{"formula": "RbK2CdH5 (rubidium potassium cadmium hydride)", "sg": "I4/mcm", "xc": "r2SCAN", "calculated electronic band gap [eV]": 3.72}
{"formula": "Bi2Sn3S6", "sg": "C2/m", "xc": "HSE06", "calculated electronic band gap [eV]": 0.47}
{"formula": "Eu(BF4)2", "sg": "C2/m", "xc": "HSE06", "calculated electronic band gap [eV]": 4.75}
{"formula": "AgInCr2O8·2H2O", "sg": "P-1", "xc": "HSE06", "calculated electronic band gap [eV]": 2.77}
{"formula": "Hf3VS8 (hafnium vanadium sulfide)", "sg": "C2/m", "xc": "HSE06", "calculated electronic band gap [eV]": 0.70}
{"formula": "YAuTe2", "sg": "Cm", "xc": "HSE06", "calculated electronic band gap [eV]": 0.60}
{"formula": "Li3BN2", "sg": "P21/c", "xc": "HSE06", "calculated electronic band gap [eV]": 4.70}
{"formula": "Ag3SbI2F6", "sg": "C2/m", "xc": "HSE06", "calculated electronic band gap [eV]": 2.86}